Simulation summary

[transition-state theory on HSE06-D3(BJ)//r2SCAN+rVV10] non-crystalline SiO2 with 4.1 surface OH groups per square nanometer, reaction O-H* + SiH3(NSi2H6) → O-SiH2(NSi2H6)* + H2, 1.45 nm² cell, gas at 10 Pa (remark: r2SCAN+rVV10 missed its lab check on sticking probabilities; one patch of a glass that a learned potential made; the slab has a lower form; with estimated vibrations): log10(r_net / s⁻¹) per site at 150 °C, competing reactions neglected = -9.8, log10(r_net / s⁻¹) per site at 250 °C, competing reactions neglected = -8.3, log10(r_net / s⁻¹) per site at 350 °C, competing reactions neglected = -7.3, log10(r_net / s⁻¹) per site at 450 °C, competing reactions neglected = -6.6